Computed values

A Si dangling bond (backed by three Si, a centre of the Pb family) near the interface of SiO2 on a Si(001) substrate (model #2) (1.2 Å into the Si from interface 2, total charge 0, reaction: Si-H + H′2 → Si-H′ + HH′) was studied in r²SCAN (remark: one path at one site in one model; the reactants have a lower arrangement; the same calculation in HSE06 missed its lab check), where its IS energy vs. isolated neutral passivated site + H2(g) equals 0.44 eV.
RhCl(CO)2* → Rh(CO)2* + Cl* on Rh(111) precovered with 6.0 CH3/nm² (1.01 nm² cell) was studied in RPBE//rev-vdW-DF2 (remark: the layer rearranges into a higher form than its reference, and a lower one may exist; the search may have missed a lower arrangement of the layer), where its intrinsic activation energy of the surface step, from the adsorbed reactant equals 0.34 eV, its apparent activation energy relative to the gas-phase reactant equals -0.65 eV and its ΔE_TS relative to the clean surface (gas-phase reference for both) equals 1.07 eV.